Simulation summary

We ran rVV10 on a nanosheet of monoclinic Al3B5N5P3 [Cm, monoclinic] (1 layer thick) and found that its formation energy is -0.57 eV/atom.
We ran PBEsol on Al3PAs2 [C2] and found that its formation energy is -0.48 eV/atom.
We ran HSE06 on orthorhombic Sb3Sc3TeY [Amm2, orthorhombic] (remark: doubtful: it includes the strain energy of another functional's geometry) and found that its formation energy is -1.26 eV/atom.
When triclinic AgAu3Cs2Rb2S2Se2 [P1, triclinic] is calculated with PBEsol (remark: doubtful: it relaxed to a cell whose proportions differ from the given one's by over 8%), the formation energy is -0.70 eV/atom.
We ran PET-OMat-S (machine-learned potential) on tetragonal CrSi [P4/nmm, tetragonal] and found that its formation energy is -0.29 eV/atom. Experimentally, CrSi (P213) has a formation enthalpy of -13.1 kcal/mol (298 K).
We ran HSE06 on tetragonal Nb4Ta5Zr [P4/mmm, tetragonal] (remark: doubtful: it includes the strain energy of another functional's geometry) and found that its formation energy is 0.04 eV/atom.
When BAl4PSb2As2 [Pm] is calculated with MACE-MPA-0 (machine-learned potential), the formation energy is -0.14 eV/atom.
When BaLa2Co [R3m] is calculated with PET-OMat-S (machine-learned potential), the formation energy is -0.06 eV/atom.
We ran PBEsol on orthorhombic C8MoSi6W [Amm2, orthorhombic] and found that its formation energy is 0.22 eV/atom.
When rhombohedral Mo2TaW2 [R-3m, rhombohedral] is calculated with r²SCAN+SOC, the formation energy is -0.07 eV/atom.
When Sc5Bi4Te [I4/m] is calculated with MACE-MPA-0 (machine-learned potential), the formation energy is -0.78 eV/atom.
When monoclinic Hf3N8ScWY2 [C2/m, monoclinic] is calculated with MACE-MPA-0 (machine-learned potential), the formation energy is -1.56 eV/atom.
When Ti4BiSb3 [R3] is calculated with HSE06, the formation energy is -0.47 eV/atom.
When a sheet of NiSeS [R-3m] (1 layer) is calculated with r²SCAN+D3(BJ), the formation energy is -0.30 eV/atom.
We ran HSE06 on orthorhombic NiO6V2 [Amm2, orthorhombic] and found that its formation energy is -2.15 eV/atom.
When orthorhombic Se3Sn2Sr [Pmc2_1, orthorhombic] is calculated with MS1 (remark: doubtful: it includes the strain energy of another functional's geometry), the formation energy is -0.88 eV/atom.
When orthorhombic AlTi2 [Pnma, orthorhombic] is calculated with r²SCAN+D3(BJ), the formation energy is -0.35 eV/atom.
When Pt2Pd7 [P-31m] is calculated with HSE06 (remark: doubtful: it includes the strain energy of another functional's geometry), the formation energy is -0.02 eV/atom.
We ran r²SCAN+SOC on monoclinic La2Mg3Pd2 [C2/m, monoclinic] (remark: doubtful: it includes the strain energy of another functional's geometry) and found that its formation energy is -0.56 eV/atom.
When orthorhombic AuCu2La [Cmcm, orthorhombic] is calculated with BEEF-vdW, the formation energy is -0.35 eV/atom.
When orthorhombic AuNaO2 [Cmcm, orthorhombic] is calculated with r²SCAN, the formation energy is -0.85 eV/atom.
We ran AM05 on Yb4Ni8Sn3Pb [P4/mmm] (remark: doubtful: it includes the strain energy of another functional's geometry) and found that its formation energy is -0.22 eV/atom.
When Mn2FeCo [I4/mmm] is calculated with HSE06 (remark: doubtful: it includes the strain energy of another functional's geometry), the formation energy is 0.75 eV/atom.
When Hf3TiBi4 [Pmmn] is calculated with LDA (remark: doubtful: it includes the strain energy of another functional's geometry), the formation energy is -0.16 eV/atom.
When triclinic MoOsTe4W [P-1, triclinic] is calculated with PBEsol, the formation energy is -0.18 eV/atom.
We ran r²SCAN+SOC on Ba2PtSi [R3m] (remark: doubtful: it includes the strain energy of another functional's geometry) and found that its formation energy is -0.74 eV/atom.
We ran r²SCAN+D3(BJ)-ATM+SOC on cubic GaLiSi [F-43m, cubic] (remark: doubtful: it includes the strain energy of another functional's geometry) and found that its formation energy is -0.22 eV/atom.
We ran PET-OMat-S (machine-learned potential) on NaLiCaBr4 [Cm] and found that its formation energy is -1.87 eV/atom.
We ran SevenNet-l3i5 (machine-learned potential) on orthorhombic AuSr2 [Pnnm, orthorhombic] and found that its formation energy is -0.57 eV/atom.
We ran PET-OMAD-S (machine-learned potential) on orthorhombic Ba2H2Se3TeY2 [Fmmm, orthorhombic] and found that its formation energy is -1.47 eV/atom.
We ran HSE06 on monoclinic FeO6Sc2V [P2_1/c, monoclinic] (remark: doubtful: it includes the strain energy of another functional's geometry) and found that its formation energy is -2.95 eV/atom.
We ran PBEsol on tetragonal PdRuTi4 [P4/mmm, tetragonal] and found that its formation energy is -0.50 eV/atom.